{"formula": "SrLaIr2Ga2", "sg": "#164", "xc": "r2SCAN", "DOS(E_F) [per eV per atom]": 0.61}
{"formula": "CaY2Ir2", "sg": "#127", "xc": "r2SCAN", "DOS(E_F) [per eV per atom]": 0.50}
{"formula": "YScTe2", "sg": "#164", "xc": "r²SCAN+rVV10", "DOS(E_F) [per eV per atom]": 0.64}
{"formula": "Sr2Ni4ZnGe3", "sg": "#115", "xc": "r2SCAN", "DOS(E_F) [per eV per atom]": 0.65}